Calculated properties

[DFT (PBE)] ZrTiN2 [P2/m]: shortest distance from Ti to another atom = 2.139 Å
[DFT (PBE)] HfTiO4 [P21/c]: shortest distance from Ti to another atom = 1.957 Å